First-principles data

| Formula | System | Method | Remark | Result |
|---|---|---|---|---|
| free-standing (011) slab of monoclinic (P21/c) HfO2 with 8 cation layers | with 4 H2O taken up on each face per 37 Å² cell | LDA on r2SCAN+rVV10 geometries | the same calculation in r2SCAN+rVV10 missed its lab check | surface energy (mean of both faces, relative to the crystal and free H2O at 0 K) -1.0 J/m^2; ΔE per adsorbed H2O with respect to the clean film (negative when adsorption is favored) -1.663 eV |
| unsupported (110) nanosheet comprising 8 cationic layers of orthorhombic Pca21-Hf0.5Zr0.5O2 | polar axis c, Hf and Zr in alternate planes, with 1 HF taken up on each face per 37 Å² cell | one-shot HSE06 on r2SCAN+rVV10 orbitals and geometries | not checked against measurements | surface energy (mean of both faces, relative to the crystal and free HF at 0 K) 0.4 J/m^2; energy measured from the monoclinic (P21/c) bulk and a reservoir of free HF at 0 K 189.6 meV per cation; E_rel of the parent crystal (reference: bulk monoclinic P21/c) 66.7 meV per cation; ΔE per adsorbed HF with respect to the clean film (negative when adsorption is favored) -2.676 eV |
| unsupported 6-cation-layer ZrO2 (001) slab cleaved from the antipolar Pbca phase | indexed on a 10.1 × 5.3 × 5.1 Å cell, at +3% biaxial strain, bare | one-shot HSE06 on r2SCAN+rVV10 orbitals and geometries | not checked against measurements | surface energy (mean of both faces, relative to the equally strained crystal) 1.4 J/m^2; formation energy from unstrained monoclinic (P21/c) bulk 566.9 meV per cation; parent-crystal energy at the film's strain, referenced to the bulk monoclinic P21/c phase at zero strain 152.3 meV per cation |